Simulation summary

r2SCAN on HSE06 geometries run on C [Fd-3m], W on C's site, charge 0, spin 1, about Td symmetry, nucleus: C with 4 C at 1.53 to 1.55 Å, 4.38 Å from the atom with the most spin, mean of 12 alike (remark: in a test radical the isotropic part was over 25% off the all-electron value) finished: ¹³C Fermi contact term a = 1.06 MHz, dipolar part of the ¹³C hyperfine interaction, (A∥ − A_iso)/2 = 0.22 MHz
r2SCAN on HSE06 geometries run on 4H-silicon carbide [P6₃mc, No. 186], complex of substitutional Mg on the Si site and substitutional Mg on the Si site, 4H polytype, charge 0, spin 2, on the hexagonal site of Si and the quasi-cubic site of Si, about C1 symmetry, nucleus: C with 2 Si at 1.81 to 1.82 Å and 2 Mg at 2.06 to 2.09 Å, with the most spin (remark: a state with opposed spins is lower; the ground state is unsure; in a test radical the isotropic part was over 25% off the all-electron value) finished: ¹³C Fermi contact term a = 24.1 MHz, dipolar part of the ¹³C hyperfine interaction, (A∥ − A_iso)/2 = 12.2 MHz